## p(2×1)-O/Mo(110) (0.5 ML, threefold hollow), surface Mo atom (bonded to 2 O, H and 10 Mo, and to C of the adsorbate; 1.1 Å below the adsorbate-free surface's top heavy atom) beside intact adsorbed MgCp2, adsorbate coverage of 0.89 per nm²
r2SCAN ΔSCF on r2SCAN+rVV10 geometries results
remark: its lab check passed, but had no case like this; partly dissociated, with a bond stretched by over 18%
core-level Mo 3d5/2 binding energy (from the Fermi level, calibrated to one measured line): 228.37 eV
core-level Mo 3d5/2 binding-energy shift (relative to the substrate's own line): 0.48 eV
initial-state part of the Mo 3d5/2 shift (relative to the substrate's own line): 0.53 eV
final-state (screening) part of the Mo 3d5/2 shift (relative to the substrate's own line): -0.05 eV